Simulation summary

PBEsol + harmonic transition-state theory on rescaled r2SCAN geometries and vibrations predicts that an excess bromine atom in a-Ta2N (averaged over structural models, excluding tunneling) (remark: not checked against measurements; a cell of the glass isn't fully settled; the settled glass's own saddles weren't calculated, which makes the barrier unsure; a most stable site has a host atom moved to another place, and a lower one may have been missed; mostly host atoms move at a saddle, so the prefactor is poor; an unconverged hop may be higher; a site's energy may be too low, if the glass itself settled; for H in metallic glasses such barriers are mostly above the measured ones; a learned potential made the glass; may be off by several orders of magnitude) has a log10 of the diffusivity in m²/s (25 °C) of -73.7, a log10 of the diffusivity in m²/s (100 °C) of -60.3 and a log10 of the diffusivity in m²/s (400 °C) of -36.6.
r2SCAN+rVV10 + harmonic transition-state theory on rescaled r2SCAN geometries and vibrations gives B diffusing interstitially in tetragonal Ta4N5 (space group I4/m) (in the direction of most rapid transport, [001]) (remark: not checked against measurements; the barrier for three-dimensional diffusion is at rougher settings; one hop wasn't confirmed by a DFT saddle, so a barrier may be higher; a lower path may have been missed; most of the impurity would be trapped at vacancies, so a measured diffusivity would be lower) a log10 of the diffusivity in m²/s (100 °C) of -37.3, a log10 of the diffusivity in m²/s (400 °C) of -23.3, a log10 of the diffusivity in m²/s (800 °C) of -16.9, an activation energy of diffusion (Arrhenius slope at 400 °C) of 2.32 eV and a log10 of the diffusion prefactor D0 in m²/s (400 °C) of -6.0.
RPBE + harmonic transition-state theory on rescaled r2SCAN geometries and vibrations gives H diffusing interstitially in hexagonal TaSi2 (space group P6222) (direction of most rapid transport [001], excluding tunnelling effects) (remark: not checked against measurements) a log10 of the diffusivity in m²/s (100 °C) of -12.2, a log10 of the diffusivity in m²/s (400 °C) of -9.3, a log10 of the diffusivity in m²/s (800 °C) of -7.9, an activation energy of diffusion (Arrhenius slope at 400 °C) of 0.50 eV and a log10 of the diffusion prefactor D0 in m²/s (400 °C) of -5.6.
RPBE + harmonic transition-state theory on rescaled r2SCAN geometries and vibrations gives O migration by the interstitial mechanism in Ta2C (space group P-3m1) (in the slowest direction, along [001]) (remark: not checked against measurements; one saddle of the network is mostly a move of host atoms, with an assumed prefactor) a log10 of the diffusivity in m²/s (100 °C) of -63.2, a log10 of the diffusivity in m²/s (400 °C) of -37.3, a log10 of the diffusivity in m²/s (800 °C) of -25.4, an activation energy of diffusion (Arrhenius slope at 400 °C) of 4.30 eV and a log10 of the diffusion prefactor D0 in m²/s (400 °C) of -5.1.